According to HSE06, oxygen interstitial near the heterointerface of an amorphous Al2O3 film on amorphous InGa3Zn2O8 (1.9 Å into the amorphous InGa3Zn2O8 from interface 1, bonded to 2 Ga + 1 Zn at charge +1, bonded to 1 Ga + 1 In + 1 Zn at charge -2) (remark: one site in one model; shallow levels aren't counted; includes a wider rearrangement of the stack; the defect moves or rebonds away from this site) has a thermodynamically stable charge state with E_F at the valence band maximum of amorphous InGa3Zn2O8 of 1 e and a q at E_F = E_CBM of amorphous InGa3Zn2O8 of -2 e.

According to HISS, In_Hf defect near the interface between amorphous HfO2 and the amorphous InGa3Zn2O8 beneath it (site in the amorphous HfO2 film, 0.6 Å off interface 2, CN = 6 (O)) (remark: one site in one model; shallow levels aren't counted; includes a wider rearrangement of the stack) has a thermodynamically stable charge state with E_F at the valence band maximum of amorphous InGa3Zn2O8 of 1 e and a q at E_F = E_CBM of amorphous InGa3Zn2O8 of -1 e.